Task: estimate the DFT-r2SCAN result for Ar(i) diffusion in tantalum heminitride (P-31m) (at the highest saddle for diffusion in three dimensions, Ar next to 4 Ta and 3 N).
Answer: shortest Ar-Ta distance 2.30 Å, shortest Ar-N distance 2.39 Å, distance of Ar from the nearest ideal Ta site 1.71 Å and length of Ar's hop 1.78 Å